| compound | symmetry | case | theory | remark | result |
|---|---|---|---|---|---|
| gaseous Mn(nacnac)2 | - | nacnac: N,N'-dimethyl-2,4-pentanediiminato | ωB97M-V//PBE0-D3(BJ) | - | ground-state spin multiplicity (2S+1) 6 |
| second intermediate in the aqueous cleavage of the Si-O bond of Si(OH)3-OB(OH)3⁻ (a cluster model of borosilicate glass) by water | - | 3 further explicit waters, in pure water, associative path; at this point: adduct | B3LYP-D4/C-PCM | - | distance between the central Si and the leaving O 1.921 Å |
| gaseous Ru(chd) | - | name: (1,3-cyclohexadiene)ruthenium | ωB97X-D3(BJ) | - | Ru Hirshfeld charge 0.30 e; Hirshfeld charge on the 1,3-cyclohexadiene ligand -0.30 e |
| cubic CoSi | P2_13 | suspended (111)-oriented film, 0.51 nm in thickness,, 8 atomic layers, unlike faces with the top one Co-terminated and cut 0.71 Å above the next Si layer, 300 K, current along [1-21] | r2SCAN meta-GGA | not checked against measurements; a lower magnetic state may have been missed; magnetic here, unlike the bulk, perhaps spuriously; functionals differ widely on its moments | conductance per unit width in the ballistic limit 1.49 G₀/nm; area-specific ballistic conductance G_bal/A 0.228 ×10¹⁵ S/m²; ballistic conductance per unit area relative to bulk 3.43; conductivity relative to bulk at the same constant relaxation time 6.14; ratio of majority-spin to total ballistic conductance 100 % |
| gas-phase oxidative addition Ru(chd)(CO)2 + CH4 → RuH(CH3)(chd)(CO)2 | - | chd: 1,3-cyclohexadiene | transition-state theory with Eckart tunneling on r2SCAN-D4//ωB97X-D3(BJ) | the same calculation in ωB97M-V missed its lab check on rates; may be far slower at low pressure | log10 of the high-pressure-limit rate constant (cm³ molecule⁻¹ s⁻¹) at 100 °C -22.3; log10 of the high-pressure-limit rate constant (cm³ molecule⁻¹ s⁻¹) at 200 °C -20.4; log10 of the high-pressure-limit rate constant (cm³ molecule⁻¹ s⁻¹) at 300 °C -19.1; log10 of the high-pressure-limit rate constant (cm³ molecule⁻¹ s⁻¹) at 400 °C -18.1 |
| single Cu atom adsorbed on the pristine β-Mo2N(001) surface | - | - | rev-vdW-DF2 | - | d_min(adatom–Mo) at the saddle point of the lowest-energy hopping path 2.42 Å; vertical distance above the clean surface's outermost atom at the saddle of the minimum-barrier hop 2.06 Å; q_Bader(TS), lowest-barrier hop -0.18 e; unsigned Hirshfeld spin moment of the adatom in the transition state for the easiest hop 0.00 μB |
| surface-fluorinated rutile-type SnO2(110) with an areal F density of 9.3 nm⁻² | - | reaction Sn(acac)3* + F* + Hacac(g) → Sn(acac)4* + HF(g) at a top Sn atom (originally bonded to 5 O and 1 F), 1.29 nm² cell | r2SCAN+rVV10 | not checked against measurements; a state may be metastable; crowded by its periodic images; sensitive to the slab's thickness | energy change on ligand uptake 1.39 eV |
| the reaction CH2N* → HCN* + H* on Al-terminated θ-CuAl2(001) | - | - | harmonic transition-state theory on RPBE//rev-vdW-DF2 | the surface itself rearranges | log10(k1/s⁻¹), forward step, T = 200 °C 0.7; log10(k1/s⁻¹), forward step, T = 300 °C 2.9; log10(k1/s⁻¹), forward step, T = 400 °C 4.5; log10 of the reverse reaction rate per site in s⁻¹ at unit coverages and 300 °C 9.5 |
| a-WO3 surface (4.1 OH nm⁻²) representing the native oxide of tungsten | - | reaction O-H* + HfCl4 → O-HfCl3* + HCl at a full inhibitor layer of (dimethylamino)trimethylsilane (bound by SiMe3(NMe2) + H* → SiC3H9* + C2H7N; 2.7 per nm²), 1.46 nm² cell | HSE06-D3(BJ)//r2SCAN+rVV10 | not checked against measurements; from a constrained structure, not a true saddle; one patch of a glass that a learned potential made; the true top may be higher | ΔETS (vs. separated reactants) 1.39 eV; activation barrier from the adsorbed state 1.95 eV; ΔETS, inhibited minus uninhibited surface, each at its best site 2.26 eV |
| cyclo[C(CH2CH3)(SiI)CHCHCHCH](a) → cyclo[C(CH2CH3)(Si)CHCHCHCH](a) + I(a) step on a CoSi2(111) slab with Si termination | - | - | harmonic transition-state theory on RPBE//rev-vdW-DF2 | the saddle has no imaginary mode on a rigid slab; an earlier saddle may be higher | log10(k1/s⁻¹), forward step, T = 200 °C 12.2; log10(k1/s⁻¹), forward step, T = 300 °C 12.6; log10(k1/s⁻¹), forward step, T = 400 °C 12.8; log10 of the reverse reaction rate per site in s⁻¹ at unit coverages and 300 °C 3.0 |
| gas-phase ion-pair formation e⁻ + Mo(NtBu)(NH2)2 → Mo(NtBu)(NH2)⁺ + NH2⁻ + e⁻ | - | - | r2SCAN-D4//ωB97X-D3(BJ) | not checked against measurements; a ground state's spin is unsure | reaction threshold energy from thermochemistry at 0 K 9.15 eV |
| thermal ALD Mo on Mo(110), pulse sequence Mo(PF3)6 → O2 → H2 | - | doses: 10 Pa for 2 s then 100 Pa for 10 s then 100 Pa for 10 s, with 5 s purges | a mean-field microkinetic model on r2SCAN+rVV10//rev-vdW-DF2 (worse than guessing on published processes) | this model missed its lab check; saturation is unsure, as dense layers rebuild the surface; no growth of Mo, with solid MoO2 favoured; that may be false, as this functional puts deposition too far uphill | net Mo atom uptake per ALD cycle at 100 °C 0.00 atoms/nm²; net Mo atom uptake per ALD cycle at 200 °C 0.00 atoms/nm²; net Mo atom uptake per ALD cycle at 300 °C 0.00 atoms/nm²; net Mo atom uptake per ALD cycle at 400 °C 0.00 atoms/nm² |